Crystal, System, Method, Remark, 1-standard-deviation spread of the Zn 2p XPS chemical shift over the 7 sites at which that atom is zinc [eV]
amorphous ternary oxide containing gallium and zinc in a mole ratio of 5 to 1, metal atom (of those within 4 Å) whose 1s level changes most at an O vacancy (charge +2), HSE06 ΔSCF on r2SCAN geometries, not checked against measurements; a learned potential made the glass; most sites include a lasting rearrangement of the glass, 0.46